Simulation summary

| compound | case | functional | remark | electronic energy difference (singlet minus quintet) [eV] |
|---|---|---|---|---|
| gaseous MoCl3(NCMe)2⁻ | quintet, in loosely held pieces, anion of: bis(acetonitrile)trichloromolybdenum | PBE0-D3(BJ)//ωB97X-D3(BJ) | the singlet is spin-contaminated, so the true gap may differ much; a ground state's spin is unsure | 0.31 |